According to r2SCAN, Y3Zn2CdIn6 intermetallic [C2/m] has a density of electronic states g(E) within roughly 0.4 eV on either side of the Fermi level of 0.333 states/eV per atom, a maximum zone-centre phonon frequency ω_max of the modelled cell of 188.6 1/cm and an energy of mixing ΔE_mix (reference states: YZnIn2 and YCdIn2, both in space group P4/mmm) of 3.434 meV atom⁻¹.

According to r2SCAN, RuCo2Ni2 intermetallic [C2/m] has a density of electronic states g(E) within roughly 0.4 eV on either side of the Fermi level of 1.099 states/eV per atom, a spin polarization P close to the Fermi level of -41.48 % and a highest spin moment of any atom of 1.956 μB.

At the MS1 level, In2 O8 P1 W1 [Cmmm] shows a density of electronic states g(E) within roughly 0.4 eV on either side of the Fermi level of 0.207 states/eV per atom.

According to r2SCAN, TaNiPtZn intermetallic [F222] has a density of electronic states g(E) within roughly 0.4 eV on either side of the Fermi level of 0.683 states/eV per atom and a maximum zone-centre phonon frequency ω_max of the modelled cell of 227.6 1/cm.

According to HISS, Nb6Mn4AgPd intermetallic [I4/mmm] has a density of electronic states g(E) within roughly 0.4 eV on either side of the Fermi level of 0.502 states/eV per atom, a maximum zone-centre phonon frequency ω_max of the modelled cell of 311.6 1/cm and an energy of mixing ΔE_mix (reference states: Nb3Mn2Pd and Nb3Mn2Ag, both in space group P4/mmm) of 8.490 meV atom⁻¹.

According to rVV10, S1 Ta3 Te1 [Cmcm] has a density of electronic states g(E) within roughly 0.4 eV on either side of the Fermi level of 0.622 states/eV per atom, a maximum zone-centre phonon frequency ω_max of the modelled cell of 277.4 1/cm and an energy of mixing ΔE_mix (reference states: Ta3Te2 and Ta3S2, both in space group I4/mmm) of -12.56 meV atom⁻¹.

At the vdW-DF-cx level, Ca3YLu2Ir6 intermetallic [Cmmm] shows a density of electronic states g(E) within roughly 0.4 eV on either side of the Fermi level of 0.421 states/eV per atom.

At the PBEsol level, Ge1 In1 Sb1 [P2_13] (using the AuGeSb cell parameters) shows a density of electronic states g(E) within roughly 0.4 eV on either side of the Fermi level of 0.501 states/eV per atom.